* P21/c monoclinic phase of ZrO₂ with Ce dopants occupying 6.25% of cation sites, film constrained in plane to the (001) net of the polar phase, biaxially strained by -3%, own lowest-energy orientation, alloy modeled by one Zr₃₀Ce₂O₆₄ SQS: HSE06 on r2SCAN+rVV10 geometries (remark: not checked against measurements; the monoclinic phase is strongly distorted) computed VBM–CBM gap (counting any defect levels) 4.43 eV
* monoclinic (P21/c) Hf0.5Zr0.5O2, clamped to the polar phase's (011) plane at -3% biaxial strain, in its own lowest orientation, one quasi-random Hf16Zr16O64 cell: r2SCAN+rVV10 (remark: not checked against measurements) computed VBM–CBM gap 4.51 eV
* Ti-substituted Pbca ZrO₂ (antipolar orthorhombic), Ti/(all cations) = 6.25%, film constrained in plane to the (111) net of the polar phase, biaxially strained by -3%, own lowest-energy orientation, alloy modeled by one Zr₃₀Ti₂O₆₄ SQS: r2SCAN+rVV10 (remark: not checked against measurements) computed VBM–CBM gap (counting any defect levels) 3.52 eV
* zinc- and niobium-codoped wurtzite GaN, with 8.33% and 4.17% of cation sites occupied, respectively, zero stress, one Ga₄₂Zn₄Nb₂N₄₈ SQS supercell, coherent switching path through the planar layered-hexagonal structure: HSE06 on r2SCAN+rVV10 geometries computed VBM–CBM gap (at the transition state) 2.62 eV
* Gd-doped m-Hf₀.₅Zr₀.₅O₂ (P21/c), 6.25 cat% Gd, with 1.56% compensating O vacancies, film constrained in plane to the (001) net of the polar phase, biaxially strained by +2%, own lowest-energy orientation, alloy modeled by one Hf₁₅Zr₁₅Gd₂O₆₃ SQS: DFT (LDA) (remark: not checked against measurements; 4f levels left out) computed VBM–CBM gap (counting any defect levels) 3.66 eV
* magnesium- and tantalum-codoped wurtzite AlN, with 25% and 12.5% of cation sites occupied, respectively, (0001) film, εxx = εyy = -2%, single SQS cell (Al₃₀Mg₁₂Ta₆N₄₈), lowest unconstrained switching pathway found, 48 f.u. switched: HSE06 on r2SCAN+rVV10 geometries computed VBM–CBM gap (at the transition state) 2.88 eV
* layered hexagonal Ga₀.₇₅Sc₀.₂₅N alloyed with Gd (16.7% of the cation sublattice), flat layers imposed, unstressed, disorder represented by a single Ga₂₈Sc₁₂Gd₈N₄₈ quasirandom cell: HSE06 on r2SCAN+rVV10 geometries (remark: this method missed its lab check; 4f levels left out) computed VBM–CBM gap (counting any defect levels) 2.33 eV
* dual cation-doped m-Hf₀.₅Zr₀.₅O₂ (P21/c) with La on 6.25% and Ga on 6.25% of cation sites and charge-compensating vacancies on 3.12% of O sites, unstressed, disorder represented by a single Hf₁₄Zr₁₄La₂Ga₂O₆₂ quasirandom cell: DFT-HSE06 (remark: not checked against measurements) computed VBM–CBM gap (counting any defect levels) 5.55 eV
* superlattice of alternating (001) layers of rock-salt MgO and BeO, fully relaxed P4/nmm cell, repeat of 2 + 2 cation layers: DD-PBE0 on r2SCAN+rVV10 geometries (remark: not checked against measurements; the rock-salt cell is probably only metastable; the structure is a saddle, not a minimum) computed VBM–CBM gap 8.18 eV
* layered hexagonal AlN alloyed with Ga (16.7% of the cation sublattice), flat layers imposed, unstressed, disorder represented by a single Al₄₀Ga₈N₄₈ quasirandom cell: HSE06 on r2SCAN+rVV10 geometries (remark: this method missed its lab check) computed VBM–CBM gap (counting any defect levels) 4.32 eV
* wurtzite GaN doped with 50% In on the cation sites, unstressed, disorder represented by a single Ga₂₄In₂₄N₄₈ quasirandom cell: HSE06 on r2SCAN+rVV10 geometries (remark: this method missed its lab check) computed VBM–CBM gap (counting any defect levels) 1.68 eV
* Sr₂HfO₄ in the Ruddlesden-Popper structure, P42/ncm phase, (001) film, biaxial strain of +2%: DFT-PBEsol (remark: not checked against measurements) computed VBM–CBM gap 3.53 eV
* cubic zinc-blende AlN with Ge substituted on 6.25% of the cation sites and 2.08% of the cation sites left vacant for charge compensation, unstressed, disorder represented by a single Al₄₄Ge₃N₄₈ quasirandom cell: DFT-PBEsol (remark: the same calculation in HSE06 missed its lab check) computed VBM–CBM gap (counting any defect levels) 1.59 eV
* antipolar orthorhombic (Pbca) HfO₂ co-doped with 12.5 cat.% La and 6.25 cat.% Mo, unstressed, disorder represented by a single Hf₂₆La₄Mo₂O₆₄ quasirandom cell: DFT (LDA) (remark: not checked against measurements) computed VBM–CBM gap (counting any defect levels) 1.72 eV
* polar orthorhombic (Pca21) HfO2 with Tb on 12.5% of the cation sites and compensating vacancies on 3.12% of the O sites, stress-free, one quasi-random Hf28Tb4O62 cell: DFT-HSE06 (remark: not checked against measurements; 4f levels left out) computed VBM–CBM gap (counting any defect levels) 5.41 eV
* ZrO₂ in the tetragonal P42/nmc structure with Gd replacing 6.25% of the cations, charge-balanced by vacancies on 1.56% of the O sites, film constrained in plane to the (001) net of the polar phase, biaxially strained by +3%, own lowest-energy orientation, alloy modeled by one Zr₃₀Gd₂O₆₃ SQS: DFT-PBEsol (remark: not checked against measurements; the tetragonal cell is distorted, and is tetragonal only on average; 4f levels left out) computed VBM–CBM gap (counting any defect levels) 4.06 eV
* ZrO₂ (polar orthorhombic Pca2₁) doped with Y on 6.25% of the cation sublattice and charge-balanced by vacancies on 1.56% of O sites, (111) epitaxial film, biaxial strain of +2%, alloy modelled by one Zr₃₀Y₂O₆₃ SQS, spatially uniform switching by oxygen transit through the metal planes, via Pbcm: HSE06 on r2SCAN+rVV10 geometries computed VBM–CBM gap (at the transition state) 4.79 eV
* anatase TiO2, (001) film strained 50% of the way to the lattice of CaRuO3, space group I41/amd: HSE06 on r2SCAN+rVV10 geometries (remark: not checked against measurements) computed VBM–CBM gap 3.64 eV
* tetragonal (P42/nmc) Hf0.5Zr0.5O2 with Ca on 3.12% of the cation sites and compensating vacancies on 1.56% of the O sites, clamped to the polar phase's (001) plane at -2% biaxial strain, in its own lowest orientation, one quasi-random Zr16Hf15CaO63 cell: DFT (LDA) (remark: not checked against measurements) computed VBM–CBM gap (counting any defect levels) 3.92 eV
* ZrO₂ (polar orthorhombic, Pca2_1) co-doped with Al on 6.25% and Ce on 3.12% of cation sites, with charge-compensating vacancies on 1.56% of the O sublattice, no applied stress, one quasirandom Zr₂₉Al₂CeO₆₃ supercell, single-domain homogeneous reversal by way of the T phase (P4_2/nmc): HSE06 on r2SCAN+rVV10 geometries computed VBM–CBM gap (at the transition state) 3.80 eV
* layered hexagonal Ga₀.₇₅Sc₀.₂₅N alloyed with Y (4.17% of the cation sublattice), flat layers imposed, unstressed, disorder represented by a single Ga₃₄Sc₁₂Y₂N₄₈ quasirandom cell: r2SCAN+rVV10 (remark: the same calculation in HSE06 missed its lab check) computed VBM–CBM gap (counting any defect levels) 1.87 eV
* antiparallel SnS₂/GaS heterobilayer with AbbA BaC stacking (SnS₂ on top), stacking listed bottom to top, anions in uppercase, layers strained to a common in-plane lattice constant: DFT (LDA) (remark: not checked against measurements) computed VBM–CBM gap 0.91 eV
* TiO₂:Sc,Cl (rutile, 1 Sc_Ti + 1 Cl_O in 8 f.u.), most stable of the configurations tested, unstressed, monoclinic Cm: DD-PBE0 on r2SCAN+rVV10 geometries (remark: not checked against measurements) computed VBM–CBM gap 3.36 eV
* wurtzite AlN doped with 16.7% Lu on the cation sites, (0001) film, εxx = εyy = +2%, single SQS cell (Al₄₀Lu₈N₄₈), lowest unconstrained switching pathway found, 48 f.u. switched: HSE06 on r2SCAN+rVV10 geometries computed VBM–CBM gap (at the transition state) 4.18 eV
* SrTiO₃ (perovskite, 4 f.u.) with 1 Mg-for-Ti and 2 Ta-for-Ti substitutions, stress-free P-1 cell, most stable atomic arrangement found: HSE06 on r2SCAN+rVV10 geometries (remark: not checked against measurements; its symmetry isn't settled) computed VBM–CBM gap 3.20 eV
* non-polar orthorhombic (Pbcn) HfO2 with Pb on 3.12% of the cation sites and compensating vacancies on 1.56% of the O sites, stress-free, one quasi-random Hf31PbO63 cell: HSE06 on r2SCAN+rVV10 geometries (remark: not checked against measurements) computed VBM–CBM gap (counting any defect levels) 4.63 eV
* monolayer CuInP₂S₆ in the CuInP₂S₆-type structure, with +1% strain applied biaxially, initialized polar and then relaxed, upward dipole: HSE06 on r2SCAN+rVV10 geometries (remark: not checked against measurements) computed VBM–CBM gap 2.73 eV
* zirconium-doped wurtzite AlN (6.25% of the cation sites) with 2.08% compensating cation vacancies, zero stress, one Al₄₄Zr₃N₄₈ SQS supercell, coherent switching path through the planar layered-hexagonal structure: HSE06 on r2SCAN+rVV10 geometries computed VBM–CBM gap (at the transition state) 3.99 eV
* antipolar o-HfO₂ (Pbca) with 9.38% Be cation substitution compensated by 4.69% vacancies on the O sublattice, unstressed, disorder represented by a single Hf₂₉Be₃O₆₁ quasirandom cell: HSE06 on r2SCAN+rVV10 geometries (remark: not checked against measurements) computed VBM–CBM gap (counting any defect levels) 5.63 eV
* polar orthorhombic (Pca21) Hf0.5Zr0.5O2 with Ti on 6.25% of the cation sites, (111) film at +1% biaxial strain, one quasi-random Hf15Zr15Ti2O64 cell, lowest unconstrained path found for polarization reversal in 32 formula units: HSE06 on r2SCAN+rVV10 geometries computed VBM–CBM gap (at the transition state) 4.96 eV
* B-Y co-doped h-BN-like AlN (16.7% B, 16.7% Y of cation sites), constrained to be planar, unstressed, disorder represented by a single Al₃₂B₈Y₈N₄₈ quasirandom cell: HSE06 on r2SCAN+rVV10 geometries (remark: this method missed its lab check) computed VBM–CBM gap (counting any defect levels) 3.10 eV
* wurtzite AlN carrying Ti on the cation sublattice at 2.08% site occupancy and C on the anion sublattice at 2.08% site occupancy, unstressed, disorder represented by a single Al₄₇TiCN₄₇ quasirandom cell: DFT (LDA) (remark: the same calculation in HSE06 missed its lab check) computed VBM–CBM gap (counting any defect levels) 3.50 eV